* LiH2OBr (Cmcm), Te_Br, 25% Te: DFT-PBEsol (remark: doubtful) net spin magnetic moment per cell 0.168 μ_B, largest local magnetic moment (spin contribution) 0.067 μ_B
* MnSb2Se4 (P-1), neutral Sb interstitial, 28-atom cell: optB86b-vdW (remark: not the ground state) net spin magnetic moment per cell 18.99 μ_B, largest local magnetic moment (spin contribution) 4.166 μ_B
* BiSb3Se3Te3 (Cm), P_Se (site 2 of 3), 1 in 9: PBE+D3(BJ) (remark: doubtful) net spin magnetic moment per cell 0.266 μ_B, largest local magnetic moment (spin contribution) 0.020 μ_B
* WO3 (Pm-3m), neutral W vacancy, 32-atom cell: DFT-r2SCAN net spin magnetic moment per cell 6 μ_B, largest local magnetic moment (spin contribution) 0.792 μ_B
* hexagonal LiO (P63/mmc), neutral Li vacancy (site 2 of 2), 32-atom cell: DFT-PBE net spin magnetic moment per cell 1 μ_B, largest local magnetic moment (spin contribution) 0.111 μ_B
* tetragonal TiPbO3, H_O (next to 1 Ti), 16.7% H: DFT-PBEsol (remark: doubtful: the moment doesn't fit the electron count, so bands are partly filled on this k-mesh) net spin magnetic moment per cell 0.576 μ_B, largest local magnetic moment (spin contribution) 0.274 μ_B
* tetragonal gamma-AlLiO2, neutral Al_i, 32-atom cell: DFT-PBEsol net spin magnetic moment per cell 1 μ_B, largest local magnetic moment (spin contribution) 0.033 μ_B
* GaAl3O6 (Cm), Ge_Ga, 1 in 4: DFT-r2SCAN net spin magnetic moment per cell 1 μ_B, largest local magnetic moment (spin contribution) 0.210 μ_B